## non-crystalline La2Hf2O7, reaction La-O + H2O → La-OH + H-O of one molecule with one La-O bond, at one 2.42 Å bond picked for a low transition state, with the attacked La bonded to 6 O, and the leaving O to 1 Hf and 2 La at angles of 104° and 131° to the bond, at the transition state
r²SCAN+rVV10 results
remark: a learned potential made the glass; other bonds change too; the attacked bond doesn't fully break
imaginary wavenumber ν̃‡ with the spectator glass atoms fixed: 513 cm⁻¹
leaving-group distance d(La–O_lg) at the attacked La: 2.57 angstrom
internuclear distance r between the attacked lanthanum and the oxygen of the attacking molecule: 2.86 angstrom
distance of the transferred hydrogen atom from the molecule's oxygen atom: 1.20 angstrom
distance between the leaving-group oxygen and the transferring hydrogen: 1.25 angstrom

## a-SiO_x with x = 1.5 (simulation cell: Si44O66), reaction Si-O + H2 → Si-H + H-O of one molecule with one Si-O bond, at one 1.66 Å bond picked for a low transition state, with the attacked Si bonded to 3 O and 1 Si, and the leaving O to 2 Si at an angle of 121° to the bond, at the transition state
r²SCAN+rVV10 results
remark: the glass is a bond-switching model
imaginary wavenumber ν̃‡ with the spectator glass atoms fixed: 1192 cm⁻¹
leaving-group distance d(Si–O_lg) at the attacked Si: 1.83 angstrom
distance between the attacked Si and the attacking H of the molecule: 1.75 angstrom
H(attacking)–H(transferred) distance: 1.16 angstrom
distance between the leaving-group oxygen and the transferring hydrogen: 1.12 angstrom